Computed values

We ran DFT (r2SCAN) on Ag₂MgSiO₄ in C2/m and found that its mass density is 6.164 g/cc, its average nearest-neighbour interatomic distance is 1.898 Å, its lattice parameter a is 12.24 Å, its lattice parameter b is 2.868 Å, its c is 5.125 Å and its lattice angle β of the conventional cell is 96.10 deg.
We ran DFT (r2SCAN) on RbLiZnS₂ in I4̄m2 and found that its mass density is 3.415 g/cc, its average nearest-neighbour interatomic distance is 2.613 Å, its lattice parameter a is 3.986 Å, its c is 13.59 Å and its ⟨dNN⟩ (S site, 4-fold coordination) is 2.391 Å.
We ran DFT (r2SCAN) on Nb₅Ti in C2/m and found that its mass density is 7.942 g/cc, its average nearest-neighbour interatomic distance is 2.789 Å, its lattice parameter a is 10.19 Å, its lattice parameter b is 3.310 Å, its c is 6.613 Å and its lattice angle β of the conventional cell is 106.0 deg.
When TaAl3 (I4/mmm) is measured, the density is 7.02 g/cm³ (given as specific gravity). When TaAl₃ in P6₃/mmc is calculated with DFT (r2SCAN), the mass density is 6.890 g/cc, the average nearest-neighbour interatomic distance is 2.775 Å, the lattice parameter a is 5.579 Å, the c is 4.683 Å and the ⟨dNN⟩ (Ta site, 12-fold coordination) is 2.819 Å.
In the lab, CaSe (Fm-3m) shows a density of 3.82 g/cm³. We ran DFT (r2SCAN) on CaSe in P63/mmc and found that its mass density is 3.101 g/cc, its average nearest-neighbour interatomic distance is 2.890 Å and its mean Ca–neighbor distance (4 nearest neighbors) is 2.902 Å.
We ran DFT (r2SCAN) on RuCd₂ in I4/mcm and found that its mass density is 9.401 g/cc, its average nearest-neighbour interatomic distance is 2.709 Å, its lattice parameter a is 6.878 Å, its c is 4.867 Å and its ⟨dNN⟩ (Cd site, 15-fold coordination) is 3.220 Å.
We ran DFT (r2SCAN) on NbV2Si6 in C222 and found that its mass density is 5.060 g/cc, its average nearest-neighbour interatomic distance is 2.489 Å, its lattice parameter a is 4.657 Å, its lattice parameter b is 7.991 Å, its c is 6.407 Å and its ⟨dNN⟩ (V site, 10-fold coordination) is 2.609 Å.
When NaPbIrH6 in P3m1 is calculated with DFT (r2SCAN), the mass density is 6.706 g/cc, the average nearest-neighbour interatomic distance is 1.848 Å, the lattice parameter a is 4.957 Å, the c is 4.985 Å and the ⟨dNN⟩ (Na site, 9-fold coordination) is 2.489 Å.
We ran DFT (r2SCAN) on Ta₂AlB in P6₃/mmc and found that its mass density is 11.05 g/cc, its average nearest-neighbour interatomic distance is 2.381 Å, its lattice parameter a is 3.161 Å, its c is 13.88 Å and its ⟨dNN⟩ (Al site, 12-fold coordination) is 3.013 Å.
When InAlTe₃ in C2/m is calculated with r2SCAN+D3(BJ), the mass density is 5.204 g/cc, the average nearest-neighbour interatomic distance is 2.672 Å, the lattice parameter a is 14.23 Å, the lattice parameter b is 4.177 Å, the c is 11.31 Å and the lattice angle β of the conventional cell is 95.54 deg.
When Pt4Pd5Au3 in Cm is calculated with DFT (r2SCAN), the mass density is 16.86 g/cc, the average nearest-neighbour interatomic distance is 2.776 Å, the lattice parameter a is 9.656 Å, the lattice parameter b is 5.583 Å, the c is 6.953 Å and the lattice angle β of the conventional cell is 90.17 deg.
We ran rVV10 on NiFeS₂ in P4̄m2 and found that its mass density is 4.378 g/cc, its average nearest-neighbour interatomic distance is 2.236 Å, its lattice parameter a is 3.709 Å, its c is 4.926 Å and its ⟨dNN⟩ (Fe site, 4-fold coordination) is 2.236 Å.